Computed values

Compound & Symmetry & Case & Theory & Distance from the Au atom to its nearest neighbour, S (charge +1) [Å] \\
\hline
zinc blende cadmium(II) sulfide & F$\bar{4}$3m, No. 216 & Au$_{\mathrm{i}}$ & DD-RSH-CAM & 2.29 \\